r2SCAN+rVV10 predicts that a defect chalcopyrite cadmium gallium telluride(110) slab [No. 82] (terminated by a half layer of CdGa, with Te beneath, from the bulk band edges) has a conduction band minimum below the vacuum level of 3.9 eV.
r2SCAN gives the (111) surface of Ba2RuH6 [Fm-3m] (ending in Ba over 3 H, from the bulk band edges) a conduction band minimum below the vacuum level of 0.8 eV.
HSE06 predicts that a Ba3P2O(110) slab [No. 55] (terminated by 2 Ba, with P beneath, from the bulk band edges) has a conduction band minimum below the vacuum level of 0.9 eV.
HSE06 predicts that a BiYO3(001) slab [No. 62] (terminated by 2 O, with O beneath, from the bulk band edges) has a conduction band minimum below the vacuum level of 1.3 eV.
r2SCAN gives an ordered Hf0.875Zr0.125O2(001) slab [No. 1] (terminated by 2 O, with 2 O, 2 Hf, 2 Hf, 2 O, 2 O, 2 O, 2 O and HfZr beneath, from the bulk band edges) a conduction band minimum below the vacuum level of 3.3 eV.
HSE06 gives the (10-1) face of thulium pentaphosphide (TmP5) [No. 11] (P-terminated, with TmP2 beneath, from the bulk band edges) (remark: 4f levels left out) a conduction band minimum below the vacuum level of 4.7 eV.
HSE06 gives a chalcopyrite silver aluminum telluride(110) slab (Te-terminated, with AgAl beneath, from the bulk band edges) a conduction band minimum below the vacuum level of 3.5 eV.
HSE06 predicts that an Al4BaS7(110) slab [No. 31] (S-terminated, with Ba beneath, from the bulk band edges) has a conduction band minimum below the vacuum level of 2.6 eV.